Relaxed structures from a DFT study of interstitial O near the interface of SiO2 on the polar faces of 4H-SiC

They can include metastable forms and reference structures, such as a clean host or a free molecule. Learned potentials proposed many of the starting structures, and made any amorphous part.

A periodic cell (C91H8O64Si120, charge -1, net moment 1 μB), relaxed in r2SCAN:
283
Lattice="11.0972 0 0 -0.4268 11.089 0 -0.8096 0.6209 25.9901" pbc="T T T"
C 4.065 4.635 0.498
C 4.94 1.633 0.642
C 3.171 7.625 0.619
C 7.964 1.042 0.737
C 0.974 5.3 0.725
C 6.162 6.864 0.696
C 8.286 9.023 0.71
C 10.855 0.111 0.76
C 1.89 2.383 0.754
C 10.017 3.049 0.783
C 7.036 3.89 0.776
C 9.187 6.065 0.811
C 0.188 8.289 0.799
C 5.306 9.815 0.779
C 2.323 10.562 0.751
Si 3.632 2.898 1.224
Si 2.757 5.853 1.161
Si 6.598 2.175 1.346
Si 5.74 5.131 1.287
Si 4.878 8.085 1.324
Si 1.901 8.82 1.334
Si 7.037 10.32 1.261
Si 1.464 0.661 1.371
Si 0.608 3.578 1.378
Si 8.741 4.316 1.386
Si -0.222 6.585 1.429
Si 7.857 7.32 1.351
Si 9.989 9.5 1.376
Si 4.037 11.044 1.355
Si 9.638 1.364 1.491
C 2.752 5.845 3.12
C 6.596 2.154 3.234
C 3.622 2.901 3.157
C 5.73 5.114 3.191
C 7.877 7.32 3.233
C 4.879 8.074 3.211
C 1.907 8.808 3.226
C 7.036 10.314 3.187
C 4.037 11.039 3.237
C 1.471 0.671 3.255
C 9.604 1.39 3.327
C 0.621 3.611 3.259
C 8.738 4.358 3.26
C -0.22 6.574 3.284
C 10.004 9.524 3.258
Si 5.311 3.39 3.839
Si 2.343 4.128 3.816
Si 4.45 6.344 3.819
Si 1.499 7.075 3.846
Si 6.593 8.574 3.832
Si 6.173 0.432 3.857
Si 3.187 1.182 3.852
Si 0.212 1.898 3.917
Si 8.3 2.635 3.887
Si 10.447 4.847 3.888
Si 7.439 5.596 3.852
Si 9.584 7.807 3.886
Si 3.608 9.31 3.86
Si 0.622 10.03 3.877
Si 8.727 10.753 3.895
C 5.313 3.387 5.741
C 2.343 4.131 5.73
C 7.442 5.601 5.744
C 4.454 6.349 5.725
C 1.494 7.079 5.744
C 6.59 8.571 5.733
C 6.17 0.423 5.751
C 3.185 1.179 5.756
C 0.201 1.903 5.792
C 8.297 2.637 5.768
C 10.443 4.855 5.767
C 9.585 7.812 5.768
C 3.608 9.31 5.756
C 0.623 10.036 5.772
C 8.724 10.76 5.777
Si 1.482 0.675 6.404
Si 9.579 1.402 6.388
Si 6.585 2.144 6.378
Si 3.612 2.899 6.386
Si 0.64 3.635 6.382
Si 8.728 4.367 6.374
Si 5.729 5.117 6.362
Si 2.763 5.85 6.382
Si -0.216 6.584 6.372
Si 7.865 7.333 6.364
Si 4.885 8.073 6.371
Si 1.908 8.804 6.389
Si 10.011 9.538 6.399
Si 7.015 10.284 6.396
Si 4.037 11.033 6.39
C 8.73 4.368 8.25
C 5.725 5.122 8.245
C -0.213 6.592 8.248
C 7.861 7.342 8.238
C 1.478 0.681 8.291
C 9.575 1.402 8.259
C 6.579 2.138 8.261
C 3.611 2.897 8.285
C 0.643 3.639 8.259
C 2.758 5.852 8.28
C 4.886 8.075 8.265
C 1.906 8.807 8.278
C 10.01 9.545 8.282
C 7.013 10.291 8.286
C 4.034 11.032 8.286
Si 6.991 3.869 8.844
Si 9.161 6.125 8.833
Si 7.872 0.929 8.922
Si 4.88 1.664 8.945
Si 1.908 2.413 8.93
Si 10.038 3.118 8.858
Si 4.032 4.619 8.925
Si 1.052 5.357 8.918
Si 6.162 6.842 8.895
Si 3.188 7.577 8.921
Si 0.197 8.312 8.907
Si 8.294 9.057 8.908
Si 5.307 9.796 8.927
Si 2.33 10.534 8.919
Si -0.666 11.277 8.913
C 10.048 3.109 10.719
C 6.982 3.862 10.693
C 9.16 6.132 10.68
C 7.872 0.937 10.83
C 1.902 2.424 10.832
C 4.034 4.622 10.83
C 1.051 5.357 10.826
C 6.162 6.843 10.789
C 3.191 7.582 10.824
C 0.191 8.309 10.794
C 8.29 9.058 10.8
C 5.305 9.8 10.829
C 2.323 10.539 10.803
C -0.673 11.288 10.8
C 4.874 1.667 10.872
Si 8.729 4.368 11.116
Si 1.467 0.69 11.418
Si 5.767 5.105 11.403
Si -0.259 6.575 11.409
Si 7.878 7.312 11.399
Si 1.896 8.815 11.429
Si 10.008 9.556 11.405
Si 9.581 1.438 11.466
Si 6.6 2.179 11.463
Si 3.592 2.915 11.517
Si 0.601 3.637 11.473
Si 2.764 5.86 11.469
Si 4.899 8.076 11.476
Si 7.016 10.293 11.453
Si 4.015 11.015 11.49
C 8.733 4.353 12.839
C 1.467 0.693 13.264
C 5.809 5.093 13.28
C -0.287 6.549 13.306
C 7.896 7.283 13.29
C 1.878 8.816 13.297
C 10.008 9.572 13.267
C 7.014 10.296 13.34
C 9.575 1.466 13.437
C 6.61 2.196 13.393
C 0.56 3.644 13.425
C 2.785 5.882 13.371
C 4.917 8.076 13.411
C 4.01 11.002 13.403
C 3.566 2.936 13.478
Si 7.629 5.452 13.814
Si 8.348 2.893 13.897
Si 10.19 4.809 13.869
Si 4.56 6.323 13.943
Si 1.42 7.097 13.91
Si 9.592 7.83 13.858
Si 0.611 10.062 13.891
Si 8.724 10.788 13.95
Si 6.157 0.446 13.975
Si 3.144 1.158 13.99
Si 0.218 1.885 14.009
Si 5.329 3.427 13.98
Si 6.66 8.541 13.98
Si 2.237 4.228 14.073
Si 3.554 9.242 14.055
C 8.709 4.422 15.164
H 1.255 7.183 15.352
O 9.538 7.955 15.484
O 0.644 10.218 15.521
O 6.029 0.469 15.582
O 2.922 1.024 15.61
O 5.452 3.637 15.611
O 4.846 6.203 15.563
O 6.997 8.565 15.605
O 8.729 10.523 15.579
O 0.405 1.667 15.652
O 1.978 4.575 15.676
O 3.355 8.995 15.662
Si 8.492 9.012 16.161
Si 1.491 0.536 16.266
H 8.688 4.461 16.25
Si 5.172 4.939 16.542
Si 2.373 5.273 17.112
O 2.407 6.886 17.103
Si 6.221 0.715 17.158
H 10.413 1.705 17.19
Si 3.03 8.405 17.178
O 7.401 1.807 17.322
O 3.848 4.696 17.419
O 6.28 5.19 17.681
O 8.784 8.923 17.719
O 1.496 0.452 17.837
O 4.87 1.317 17.823
O 6.184 10.355 17.777
O 4.485 8.268 17.871
O 9.942 1.437 17.988
O 2.091 9.354 18.029
O 1.466 4.727 18.332
Si 8.564 2.128 18.4
O 8.75 3.743 18.53
Si 5.644 9.074 18.631
O 8.961 6.427 18.704
Si 8.39 7.931 18.936
O 6.776 7.96 18.93
O 3.005 2.756 19.103
Si 4.481 2.126 19.184
Si 1.424 10.471 19.157
Si 5.871 4.907 19.271
O 5.521 3.336 19.431
Si 8.695 5.039 19.504
Si 1.874 3.768 19.597
O 0.005 9.708 19.552
O 8.086 1.449 19.793
H 4.806 5.781 19.751
O 5.19 9.672 20.04
O 0.501 3.083 20.106
O 7.212 5.156 20.145
O 1.812 0.679 20.227
O 8.942 8.517 20.323
O 4.661 1.077 20.386
O 2.64 9.98 20.374
O 9.752 4.85 20.704
Si 10.065 9.609 20.764
Si 4.073 10.591 20.762
O 2.445 4.648 20.872
O 9.239 10.932 21.235
Si 8.683 1.123 21.255
Si -0.508 3.581 21.272
O 9.573 2.413 21.701
O 1.046 6.677 21.759
O -0.285 9.005 22.084
O 7.392 0.919 22.244
Si 1.652 5.226 22.164
O 4.614 10.569 22.302
O 0.424 4.181 22.485
Si 0.189 7.632 22.741
Si 5.665 11.503 23.09
O 9.968 6.778 23.203
O 2.533 5.489 23.507
O 5.23 1.557 23.821
O 1.139 7.915 24.04
O 8.822 4.459 24.105
O 4.148 3.703 24.234
O 9.757 2.029 24.32
O 5.089 5.996 24.309
O 3.934 8.178 24.27
O 6.676 8.263 24.278
O 2.394 10.119 24.336
O 8.738 10.355 24.343
O 0.009 11.251 24.332
O 2.632 1.595 24.372
O 6.205 10.699 24.38
Si 9.59 5.873 24.468
Si 3.688 5.175 24.595
Si 4.096 2.2 24.739
Si 5.323 7.52 24.814
Si 2.436 8.56 24.751
Si 7.338 9.67 24.848
Si 1.509 11.327 24.892
Si 9.641 11.624 24.881
Si 8.794 3.121 25.044
O 7.436 2.156 25.332
O -0.096 5.655 25.289
O 8.551 6.766 25.353
H 0.997 3.015 25.649
H 6.256 4.497 25.672
H -0.644 8.865 25.694
H 4.462 10.447 25.676

A periodic cell (C91H8O64Si120, charge -1, net moment 1 μB), relaxed in r2SCAN:
283
Lattice="11.0972 0 0 -0.4268 11.089 0 -0.8096 0.6209 25.9901" pbc="T T T"
C 4.058 4.629 0.501
C 4.929 1.629 0.645
C 3.166 7.62 0.618
C 7.959 1.037 0.73
C 0.97 5.296 0.722
C 6.153 6.858 0.694
C 8.273 9.021 0.697
C 10.848 0.107 0.752
C 1.884 2.377 0.754
C 10.013 3.043 0.778
C 7.031 3.885 0.771
C 9.184 6.063 0.803
C 0.181 8.285 0.797
C 5.301 9.811 0.777
C 2.316 10.556 0.754
Si 3.624 2.894 1.228
Si 2.752 5.849 1.162
Si 6.593 2.17 1.341
Si 5.735 5.125 1.286
Si 7.851 7.316 1.342
Si 4.872 8.08 1.323
Si 1.894 8.813 1.334
Si 7.031 10.316 1.26
Si 1.456 0.655 1.37
Si 0.603 3.574 1.376
Si 8.738 4.312 1.377
Si -0.227 6.581 1.427
Si 9.98 9.495 1.366
Si 4.031 11.038 1.356
Si 9.633 1.359 1.485
C 2.749 5.839 3.121
C 6.592 2.147 3.23
C 3.617 2.894 3.158
C 5.726 5.107 3.189
C 7.874 7.314 3.227
C 4.875 8.068 3.21
C 1.903 8.801 3.226
C 7.032 10.308 3.185
C 4.033 11.032 3.237
C 1.466 0.664 3.253
C 9.6 1.383 3.323
C 0.617 3.605 3.256
C 8.734 4.353 3.253
C -0.223 6.568 3.282
C 9.998 9.517 3.251
Si 5.307 3.383 3.837
Si 2.339 4.122 3.817
Si 7.436 5.59 3.848
Si 4.446 6.337 3.818
Si 1.495 7.068 3.846
Si 6.589 8.567 3.829
Si 6.169 0.425 3.855
Si 3.182 1.175 3.851
Si 0.208 1.891 3.914
Si 8.297 2.629 3.883
Si 10.444 4.84 3.885
Si 9.58 7.8 3.882
Si 3.604 9.303 3.86
Si 0.617 10.022 3.874
Si 8.724 10.747 3.892
C 6.168 0.415 5.749
C 5.311 3.378 5.739
C 2.341 4.123 5.73
C 7.44 5.593 5.741
C 4.452 6.34 5.724
C 1.492 7.071 5.744
C 6.588 8.563 5.731
C 3.182 1.171 5.755
C 0.199 1.895 5.79
C 8.295 2.63 5.764
C 10.441 4.847 5.765
C 9.583 7.805 5.765
C 3.605 9.301 5.756
C 0.62 10.027 5.77
C 8.722 10.752 5.774
Si 1.48 0.667 6.402
Si 9.577 1.394 6.384
Si 6.583 2.136 6.376
Si 3.611 2.891 6.386
Si 0.638 3.627 6.38
Si 8.726 4.359 6.371
Si 5.727 5.109 6.36
Si 2.76 5.842 6.382
Si -0.218 6.576 6.371
Si 7.862 7.325 6.362
Si 4.882 8.064 6.37
Si 1.906 8.796 6.389
Si 10.009 9.529 6.397
Si 7.013 10.275 6.393
Si 4.035 11.024 6.389
C 8.729 4.359 8.247
C 5.724 5.112 8.243
C -0.214 6.582 8.247
C 7.86 7.333 8.237
C 1.478 0.671 8.291
C 9.575 1.393 8.255
C 6.579 2.128 8.258
C 3.612 2.886 8.285
C 0.643 3.63 8.258
C 2.757 5.842 8.281
C 4.884 8.064 8.265
C 1.906 8.797 8.279
C 10.01 9.535 8.28
C 7.012 10.28 8.284
C 4.032 11.021 8.285
Si 6.991 3.86 8.842
Si 9.161 6.116 8.833
Si 7.872 0.919 8.917
Si 4.88 1.652 8.944
Si 1.908 2.402 8.929
Si 10.037 3.109 8.854
Si 4.031 4.609 8.924
Si 1.051 5.348 8.919
Si 6.162 6.832 8.894
Si 3.186 7.567 8.924
Si 0.197 8.301 8.908
Si 8.295 9.047 8.907
Si 5.305 9.784 8.925
Si 2.33 10.523 8.921
Si -0.666 11.268 8.911
C 10.049 3.101 10.712
C 6.983 3.852 10.691
C 9.16 6.124 10.681
C 7.876 0.926 10.822
C 1.905 2.412 10.833
C 4.035 4.611 10.83
C 1.048 5.347 10.829
C 6.163 6.832 10.79
C 3.19 7.569 10.828
C 0.193 8.297 10.797
C 8.293 9.048 10.798
C 5.304 9.784 10.826
C 2.325 10.525 10.808
C -0.67 11.277 10.798
C 4.877 1.651 10.872
Si 8.73 4.359 11.115
Si 1.469 0.677 11.418
Si 5.769 5.095 11.402
Si -0.261 6.566 11.418
Si 7.879 7.303 11.402
Si 1.896 8.801 11.438
Si 10.012 9.545 11.404
Si 7.015 10.284 11.443
Si 9.585 1.432 11.457
Si 6.604 2.166 11.458
Si 3.597 2.903 11.513
Si 0.6 3.625 11.469
Si 2.762 5.846 11.473
Si 4.898 8.061 11.48
Si 4.019 10.998 11.494
C 8.737 4.346 12.837
C 1.475 0.678 13.27
C 5.813 5.081 13.278
C -0.291 6.542 13.321
C 7.896 7.275 13.293
C 1.878 8.799 13.312
C 10.014 9.564 13.265
C 7.013 10.287 13.319
C 9.584 1.462 13.422
C 6.619 2.179 13.383
C 0.561 3.628 13.418
C 2.781 5.862 13.377
C 4.916 8.054 13.418
C 4.017 10.979 13.413
C 3.578 2.922 13.472
Si 7.633 5.443 13.816
Si 8.353 2.883 13.892
Si 10.191 4.798 13.872
Si 1.418 7.077 13.926
Si 9.585 7.829 13.877
Si 0.613 10.048 13.9
Si 8.722 10.789 13.919
Si 6.167 0.432 13.981
Si 3.16 1.146 13.977
Si 0.225 1.873 14.005
Si 5.347 3.411 13.974
Si 4.556 6.297 13.95
Si 6.659 8.538 13.975
Si 2.239 4.2 14.064
Si 3.557 9.212 14.07
C 8.714 4.407 15.164
H 1.263 7.152 15.373
O 9.51 7.987 15.495
O 0.667 10.213 15.54
O 8.718 10.566 15.536
O 6.056 0.46 15.59
O 2.952 1.023 15.604
O 5.518 3.61 15.599
O 4.804 6.141 15.573
O 6.974 8.604 15.592
O 0.434 1.657 15.66
O 1.964 4.492 15.672
O 3.347 8.928 15.684
Si 1.53 0.536 16.248
Si 8.466 9.067 16.159
H 8.693 4.448 16.251
Si 5.181 4.884 16.549
H 10.372 1.736 17.076
Si 2.389 5.128 17.121
O 2.476 6.739 17.112
Si 6.201 0.733 17.173
Si 3.118 8.239 17.172
O 7.432 1.762 17.362
O 3.858 4.52 17.398
O 4.86 1.474 17.738
O 6.261 5.218 17.685
O 8.712 9.137 17.695
O 4.578 8.158 17.837
O 1.24 11.486 17.84
O 10.014 1.489 17.938
O 6.035 10.393 17.864
O 2.095 9.098 18.084
O 1.497 4.558 18.342
Si 8.613 2.103 18.415
O 8.733 3.716 18.562
O 8.755 6.404 18.582
Si 5.709 8.998 18.664
O -0.689 7.796 19.05
O 6.942 8.051 18.981
Si 8.707 8.064 18.962
Si 1.474 10.306 18.975
Si 4.526 2.192 19.159
O 2.953 2.554 19.322
Si 5.879 5.022 19.292
O 5.408 3.486 19.461
Si 8.668 5.074 19.459
Si 1.858 3.682 19.673
H 4.85 5.956 19.74
O 0.064 10.157 19.738
O 8.211 1.377 19.807
O 4.956 9.499 20.015
O 0.486 3.015 20.223
O 7.216 5.128 20.191
O 2.561 10.607 20.168
O 4.994 1.12 20.267
O 8.758 9.006 20.356
O 9.816 4.963 20.6
Si 4.12 10.706 20.647
O 2.424 4.637 20.893
Si 10.042 9.817 20.872
Si 8.698 1.229 21.334
Si -0.562 3.688 21.281
O 9.416 11.189 21.512
O 9.412 2.636 21.739
O 1.087 6.733 21.758
O -0.275 9.039 22.079
O 7.364 0.964 22.249
Si 1.643 5.268 22.17
O 4.545 10.658 22.221
O 0.375 4.276 22.498
Si 0.183 7.659 22.726
Si 5.632 11.52 23.063
O 9.973 6.79 23.191
O 2.525 5.506 23.516
O 5.214 1.55 23.846
O 1.121 7.936 24.042
O 8.825 4.467 24.111
O 4.117 3.696 24.229
O 9.763 2.027 24.307
O 5.08 5.983 24.313
O 3.927 8.171 24.265
O 6.674 8.237 24.281
O 2.401 10.12 24.339
O 8.713 10.359 24.34
O 6.163 10.651 24.314
O 0.002 11.228 24.335
O 2.612 1.59 24.372
Si 9.6 5.881 24.458
Si 3.676 5.172 24.6
Si 4.073 2.199 24.748
Si 5.315 7.509 24.813
Si 2.429 8.557 24.751
Si 7.315 9.663 24.829
Si 1.501 11.317 24.898
Si 9.632 11.618 24.87
Si 8.799 3.119 25.035
O 7.445 2.14 25.323
O -0.089 5.655 25.284
O 8.568 6.778 25.349
H 0.993 3.011 25.649
H 6.25 4.492 25.667
H -0.646 8.857 25.692
H 4.459 10.445 25.674

A periodic cell (C91H8O64Si120, charge -2), relaxed in r2SCAN:
283
Lattice="11.0972 0 0 -0.4268 11.089 0 -0.8096 0.6209 25.9901" pbc="T T T"
C 4.088 4.644 0.479
C 4.957 1.643 0.639
C 3.198 7.634 0.608
C 7.987 1.059 0.729
C 1.003 5.311 0.725
C 6.188 6.876 0.689
C 8.319 9.025 0.731
C 10.879 0.115 0.766
C 1.907 2.394 0.756
C 10.041 3.059 0.777
C 7.057 3.9 0.77
C 9.214 6.071 0.802
C 0.213 8.297 0.799
C 5.329 9.826 0.785
C 2.337 10.582 0.76
Si 3.651 2.908 1.217
Si 2.784 5.867 1.152
Si 6.617 2.185 1.34
Si 5.761 5.142 1.276
Si 4.9 8.095 1.319
Si 1.928 8.832 1.326
Si 7.061 10.33 1.252
Si 1.484 0.672 1.379
Si 0.63 3.59 1.376
Si 8.763 4.324 1.377
Si -0.197 6.594 1.425
Si 7.883 7.324 1.351
Si 10.017 9.505 1.385
Si 4.055 11.053 1.355
Si 9.661 1.373 1.484
C 3.64 2.91 3.15
C 2.773 5.853 3.113
C 6.613 2.162 3.227
C 5.747 5.122 3.181
C 7.896 7.324 3.23
C 4.899 8.081 3.206
C 1.927 8.816 3.22
C 7.056 10.323 3.181
C 4.055 11.047 3.235
C 1.487 0.681 3.258
C 9.621 1.397 3.32
C 0.637 3.619 3.254
C 8.755 4.365 3.251
C -0.201 6.581 3.278
C 10.025 9.53 3.261
Si 3.205 1.19 3.849
Si 5.328 3.398 3.832
Si 2.36 4.136 3.81
Si 7.456 5.602 3.847
Si 4.469 6.352 3.813
Si 1.518 7.083 3.839
Si 6.611 8.582 3.826
Si 6.191 0.438 3.853
Si 0.228 1.906 3.914
Si 8.316 2.642 3.88
Si 10.463 4.854 3.882
Si 9.602 7.813 3.883
Si 3.627 9.317 3.856
Si 0.641 10.037 3.875
Si 8.745 10.76 3.891
C 6.186 0.428 5.744
C 5.328 3.392 5.731
C 2.357 4.135 5.72
C 7.455 5.606 5.736
C 4.469 6.354 5.717
C 1.507 7.084 5.733
C 6.605 8.577 5.726
C 3.623 9.315 5.749
C 3.2 1.184 5.75
C 0.213 1.908 5.785
C 8.31 2.643 5.759
C 10.455 4.861 5.758
C 9.598 7.818 5.761
C 0.636 10.041 5.765
C 8.738 10.766 5.77
Si 1.495 0.68 6.397
Si 9.59 1.406 6.383
Si 6.599 2.149 6.374
Si 3.628 2.905 6.379
Si 0.651 3.641 6.373
Si 8.739 4.372 6.368
Si 5.744 5.122 6.357
Si 2.776 5.854 6.371
Si -0.204 6.59 6.364
Si 7.878 7.339 6.36
Si 4.9 8.079 6.367
Si 1.921 8.809 6.381
Si 10.022 9.543 6.394
Si 7.029 10.289 6.394
Si 4.053 11.037 6.385
C 9.582 1.404 8.25
C 0.649 3.644 8.244
C 8.736 4.37 8.239
C 5.737 5.125 8.235
C -0.206 6.597 8.233
C 7.871 7.347 8.231
C 1.488 0.684 8.279
C 6.59 2.14 8.253
C 3.626 2.9 8.272
C 2.768 5.853 8.259
C 4.898 8.078 8.257
C 1.914 8.811 8.263
C 10.016 9.549 8.272
C 7.023 10.293 8.28
C 4.048 11.034 8.277
Si 10.042 3.12 8.849
Si 6.998 3.87 8.843
Si 9.168 6.127 8.828
Si 7.879 0.929 8.923
Si 4.892 1.665 8.941
Si 1.919 2.42 8.909
Si 4.043 4.625 8.913
Si 1.06 5.365 8.901
Si 6.174 6.844 8.894
Si 3.195 7.578 8.902
Si 0.203 8.316 8.896
Si 8.3 9.06 8.912
Si 5.32 9.798 8.932
Si 2.344 10.537 8.907
Si -0.659 11.279 8.905
C 10.046 3.106 10.703
C 6.983 3.858 10.691
C 9.162 6.132 10.668
C 7.875 0.932 10.825
C 1.912 2.436 10.798
C 4.043 4.63 10.812
C 1.052 5.365 10.798
C 6.172 6.842 10.782
C 3.19 7.579 10.786
C 0.192 8.312 10.777
C 8.293 9.061 10.801
C 5.316 9.796 10.832
C 2.338 10.541 10.785
C -0.668 11.288 10.787
C 4.883 1.664 10.865
Si 8.73 4.369 11.112
Si 1.48 0.701 11.376
Si 0.602 3.646 11.432
Si 5.775 5.11 11.406
Si 2.765 5.864 11.447
Si -0.262 6.579 11.399
Si 7.885 7.315 11.417
Si 1.903 8.81 11.398
Si 10.008 9.555 11.403
Si 9.579 1.431 11.463
Si 6.607 2.171 11.475
Si 3.603 2.923 11.49
Si 4.891 8.064 11.465
Si 7.024 10.293 11.491
Si 4.031 11.01 11.495
C 8.725 4.351 12.833
C 1.484 0.719 13.209
C 5.814 5.094 13.286
C 2.774 5.876 13.344
C -0.297 6.555 13.291
C 7.902 7.286 13.295
C 4.882 8.048 13.348
C 1.881 8.813 13.256
C 10.018 9.568 13.264
C 9.57 1.448 13.424
C 6.613 2.18 13.41
C 3.58 2.95 13.434
C 0.556 3.655 13.354
C 7.025 10.292 13.376
C 4.022 10.995 13.419
Si 10.191 4.812 13.841
Si 7.636 5.468 13.821
Si 0.635 10.081 13.806
Si 3.167 1.182 13.943
Si 0.208 1.912 13.925
Si 8.356 2.889 13.895
Si 4.548 6.317 13.943
Si 1.41 7.097 13.876
Si 9.573 7.836 13.887
Si 6.174 0.421 14.042
Si 5.343 3.425 13.974
Si 2.228 4.218 14.014
Si 3.562 9.21 14.026
Si 8.736 10.751 14.001
Si 6.61 8.515 14.053
C 8.729 4.417 15.155
H 1.253 7.19 15.318
O 0.754 10.317 15.415
O 9.63 7.93 15.512
O 2.946 1.154 15.576
O 0.409 1.774 15.559
O 5.467 3.597 15.61
O 1.932 4.509 15.62
O 4.723 6.103 15.574
O 6.652 8.46 15.595
O 3.303 8.926 15.63
O 8.891 10.5 15.625
O 6.03 0.463 15.661
Si 1.484 0.68 16.115
H 8.728 4.452 16.242
Si 9.275 9.17 16.509
Si 5.113 4.864 16.561
Si 2.326 5.162 17.062
O 2.366 6.771 17.065
Si 3.036 8.261 17.106
Si 6.127 0.685 17.259
O 3.774 4.545 17.408
O -0.499 9.349 17.414
O 7.379 1.709 17.456
O 8.212 8.811 17.634
O 1.411 0.441 17.697
O 4.786 1.394 17.846
O 6.167 5.087 17.764
O 4.463 8.13 17.823
O 2.034 9.17 18.004
O 5.916 10.386 18.045
O 9.885 1.445 18.078
O 1.397 4.638 18.28
Si 0.675 10.015 18.26
H -0.392 1.762 18.467
Si 8.501 2.147 18.517
O 8.698 3.769 18.59
O 8.672 6.497 18.837
Si 5.346 9.064 18.811
Si 8.121 8.025 19.014
O 2.808 2.58 19.192
Si 4.333 2.017 19.279
Si 5.723 4.823 19.35
O 6.555 8.137 19.403
O 5.288 3.29 19.591
Si 1.804 3.752 19.588
Si 8.541 5.065 19.569
H 4.7 5.77 19.781
O 0.138 10.161 19.769
O 8.01 1.571 19.958
O 4.378 9.483 19.993
O 0.409 3.114 20.123
O 7.071 5.025 20.239
O 9.021 8.721 20.161
O 4.449 0.954 20.449
O 9.679 4.946 20.718
O 2.401 4.681 20.811
Si 10.066 9.765 20.808
Si 3.809 10.526 21.119
Si -0.55 3.711 21.299
O 9.23 11.057 21.331
Si 8.686 1.259 21.385
O 1.097 6.769 21.739
O 2.42 10.208 21.695
O 9.59 2.539 21.79
Si 1.681 5.309 22.127
O -0.372 9.034 22.088
O 5.09 10.512 22.193
O 7.511 1.147 22.487
O 0.428 4.303 22.468
Si 0.225 7.71 22.727
O 10.033 6.802 23.204
Si 5.782 11.543 23.164
O 2.594 5.513 23.458
O 5.16 1.478 23.823
O 1.162 8.006 24.029
O 8.88 4.471 24.098
O 4.199 3.711 24.223
O 9.799 2.027 24.344
O 5.133 6.009 24.303
O 3.967 8.182 24.254
O 6.702 8.298 24.279
O 0.041 11.227 24.334
O 2.595 1.665 24.397
O 8.787 10.338 24.356
Si 9.641 5.892 24.459
O 2.516 10.183 24.451
O 6.281 10.771 24.498
Si 3.729 5.188 24.571
Si 4.087 2.211 24.738
Si 2.483 8.607 24.734
Si 5.354 7.539 24.806
Si 7.382 9.68 24.878
Si 1.538 11.355 24.894
Si 9.679 11.616 24.889
Si 8.825 3.131 25.037
O 7.445 2.194 25.324
O -0.05 5.674 25.287
O 8.586 6.774 25.343
H 1.012 3.02 25.653
H 6.277 4.503 25.666
H -0.622 8.877 25.694
H 4.478 10.463 25.685
